First-principles data

## isolated zirconium in 2-nm-thick HfO2 atop 1.4-nm-thick SiO2
GGA-PBEsol results
EOT: 1.85 nm